Ba₄PoI₄ (110) (C2/m, no. 12), slab thickness = 9.2 Å
functional: N12
ionization potential: 2.36 eV